| compound | symmetry | method | result |
|---|---|---|---|
| LaNaOS | P4/nmm | HSE | lowest optical phonon frequency at Γ (imaginary shown as negative) 46.35 cm-1 |
| dreyerite (BiVO4) | - | mBJ | computed electronic band gap 2.99 eV |